At the ωB97M-V/SMD//B3LYP-D4 with no outer waters and a literature proton hydration energy level, the aqueous deprotonation step [TaCl2(OH)4]⁻ → [TaOCl2(OH)3]²⁻ + H⁺ (remark: this method missed its lab check; the method's mean absolute error on like measurements is 4.1 log units) shows a pKa (25 °C) of 4.5 and a standard Gibbs free energy change for the reaction at 25 °C of 25.6 kJ mol⁻¹.